First-principles data

Si substituting for Ni at the (110) twin boundary in MnP-type NiSi, 1.47 solute atoms per nm² by r2SCAN => d<sub>min</sub>(Si-Ni) 2.41 Å, shortest Si–Si interatomic distance 2.43 Å, Bader charge of the Si solute 0.04 e, GB expansion along the plane normal, referenced to the clean GB 0.06 Å
CsCl-type NiAl Σ3 (112)[1-10] symmetric tilt boundary with Si replacing Ni, boundary loaded with 2.49 solute atoms per nm² by r2SCAN (remark: the solute changed the boundary's structure) => d<sub>min</sub>(Si-Ni) 2.23 Å, d<sub>min</sub>(Si-Al) 2.46 Å, Bader charge of the Si solute -1.34 e, GB expansion along the plane normal, referenced to the clean GB 0.09 Å